DFT results

Q: What does PBE0-D3(BJ)/SMD//B3LYP-D4 give for Si–C bond cleavage in the SiC or SiCO cluster model Si(OH)₃-CH₂SiH₃ by OH⁻ in aqueous solution (3 additional explicit water molecules, 1 M etchant, associative mechanism) (remark: this method missed its lab check)?
A: The Gibbs energy change ΔG for forming the prereaction complex from the separated reactants at 25 °C is -9.8 kJ/mol, the Gibbs free energy of the first transition state (Si-O bond formation) relative to the separated reactants at 25 °C is 50.0 kJ/mol, the ΔG of the adduct intermediate with respect to the separate reactants at 25 °C is 37.3 kJ/mol, the Gibbs free energy change ΔG on going from the separated reactants to the second TS (Si–C scission and hydrogen transfer) at 25 °C is 93.4 kJ/mol and the G_rel of the product complex (25 °C, reference: infinitely separated reactants) is -85.9 kJ/mol.

Task: estimate the r²SCAN+rVV10 + transition-state theory with a kT/h prefactor result for a Si dangling bond (three O back bonds) near the interface of SiO₂ with the polar faces of 4H-SiC (4.6 Å into the amorphous SiO2 from interface 1, the Si face, (0001), of 4H-SiC against SiO2, total charge 0, reaction: Si-H + H2O → Si-OH + H2) (remark: one path at one site in one model; not checked against measurements).
Answer: decadic logarithm of the forward rate constant in 1/s, corrected for zero-point energy, at 125 °C -8.3, decadic logarithm of the forward rate constant in 1/s, corrected for zero-point energy, at 400 °C 0.6, log10 of the reverse-reaction rate per second with zero-point vibrational energy correction, 125 °C -20.3 and log10 of the reverse-reaction rate per second with zero-point vibrational energy correction, 400 °C -6.5